Simulation summary

PBEsol run on Mn3Ir (space group P6_3/mmc), at 2 gigapascals finished: mean atomic volume = 11.2 A^3/atom
HSE06 run on NaN3 (space group C2/m) finished: calculated E_gap = 5.17 eV
PBEsol+D3(BJ) run on C16H22S8 (space group P-1) finished: electron band mass = 1.88 m0
r²SCAN run on Al3NiRu (space group P3m1) finished: mean density of states in a window of roughly ±0.2 eV centred on E_F = 0.603 states/eV per atom, G_Hill = 69.57 GPa, Young's modulus (Voigt–Reuss–Hill average) = 180.5 GPa, elastic tensor component C11 = 226.2 GPa, elastic tensor component C12 = 101.1 GPa, elastic tensor component C13 = 97.87 GPa
MS-B86bl run on Pd7Al (space group P-1) finished: mean density of states in a window of roughly ±0.2 eV centred on E_F = 1.203 states/eV per atom
r2SCAN+rVV10 run on Ca2Li2STeF2 (space group P4mm) finished: formation energy = -2.64 eV per atom
HSE06 run on CuFeBr2I2 (space group P1), -2% isotropic strain within the (010) plane (remark: doubtful) finished: electron band mass = 6.44 m0
PBEsol run on La4PtCu2Pd (space group Pmm2) finished: mean atomic volume = 24.3 A^3/atom
WC run on AgBi2F8 (space group C2/m) finished: formation energy = -2.09 eV per atom
WC run on Zn3MnO4 (space group Pmmm) finished: net magnetic moment μ = 0.00 μB per atom
MACE-MPA-0 (machine-learned potential) run on Sr2TaO4 (space group I4/mmm) finished: frequency of the lowest Γ-point optical mode (negative values denote imaginary frequencies) = 73.74 1/cm
PET-OMAD-S+D3(BJ) (machine-learned potential) run on AgCuMgSiS4 (space group I-4) finished: bulk elastic modulus = 81 GPa